{"compound": "δ-tungsten mononitride", "space_group": "P6̄m2", "system": "at 8 GPa", "method": "DFT (PBEsol)", "average DOS within approximately ±0.2 eV of the Fermi level [states/eV per atom]": 0.495, "mean Fermi speed [10⁵ m/s]": 7.294}
{"compound": "1T-hafnium(IV) telluride", "space_group": "P3̄m1", "method": "optB88-vdW", "bulk modulus [GPa]": 33}